{"compound": "Sc₄HfNi₅", "space_group": "P4/mmm", "method": "SG4", "mean atomic volume [Å³/atom]": 15.5}
{"compound": "MgAg₂SiSe₄", "space_group": "I4̄2m", "method": "hybrid DFT (HSE06)", "calculated band gap [eV]": 1.81}